Calculated properties

With GGA-PBE, we obtain for Ca4RbAsO3 (P-6m2, #187) (-0.8% uniaxial deformation along [0001]) (remark: without LO-TO splitting) a highest-frequency Γ mode without LO–TO splitting of 478 cm⁻¹.
With GW (G₀W₀@PBEsol), we obtain for wurtzite AlN (P63mc) (at 12 GPa) a computed energy band gap of 6.15 eV. Experiment gives AlN (wurtzite, P63mc) at ambient pressure a band gap of 6.28 eV (300 K).